Computed values

Q: What does r2SCAN give for the (110) surface of zinc blende beryllium sulfide (remark: on (110), next to Be and S)?
A: The ΔE‡_diss from H$_2$(g) (r²SCAN) is 1.06 eV, the r²SCAN co-adsorption energy of adjacent H$_2$ fragments is 0.98 eV and the r2SCAN transition-state energy for H$_2$ dissociation is 1.06 eV.

Q: What does r2SCAN give for the (10$\bar{1}$1) surface of ordered CoSb$_{1.5}$As$_{1.5}$ [R$\bar{3}$] (remark: on (10−11), nearest to Co and Sb)?
A: The ΔE‡_diss from H$_2$(g) (r²SCAN) is 0.19 eV.

Q: What does r2SCAN give for the (001) surface of CuTa$_2$S$_4$ [Pmn2$_1$] (remark: on the Cu side of (001), nearest to Cu)?
A: The ΔE‡_diss from H$_2$(g) (r²SCAN) is 0.23 eV, the r²SCAN barrier height ΔE‡ for dissociating adsorbed H$_2$ is 0.71 eV, the r2SCAN transition-state energy for H$_2$ dissociation is 0.23 eV and the r²SCAN co-adsorption energy of adjacent H$_2$ fragments is 0.20 eV.

Q: What does r2SCAN give for the (0001) surface of Ba$_{13}$W$_{10}$O$_{39}$ [R$\bar{3}$m] (remark: on (0001), next to Ba and O)?
A: The ΔE‡_diss from H$_2$(g) (r²SCAN) is 2.4 eV and the r2SCAN transition-state energy for H$_2$ dissociation is 2.40 eV.